Calculated properties

- BiCuSr [I4_1md]: PET-OMat-S (machine-learned potential) elastic constant C44 18.46 GPa, VRH Poisson's ratio 0.275, polycrystalline longitudinal sound velocity 3.093 km s⁻¹, S-wave velocity of the polycrystalline material 1.724 km s⁻¹, Debye temperature ΘD from the average sound velocity 186.9 K